Computed values

Compound  Case  Functional  Remark  Core-level O 1s binding energy (from the vacuum level of the adsorbate-free surface, calibrated to one measured line) [eV]  Core-level O 1s binding-energy shift (relative to the substrate's own line) [eV]
amorphous SiO2 surface with OH at an areal density of 4.1 nm⁻²  surface O atom (bonded to Si, and to Zr of the adsorbate; accepting 2 H bonds from O; 0.4 Å below the adsorbate-free surface's top heavy atom; one of 2 alike) beside reacted Zr(NMe2)4 (turned into C8H26N4Zr (with H2 from the slab, on O)), coverage = 0.69/nm2  HSE06 ΔSCF on r2SCAN+rVV10 geometries  its lab check passed, but had no case like this; one small patch, and a learned potential made the glass; the surface is metastable, as it has a lower form; other products may be lower  536.00  -2.17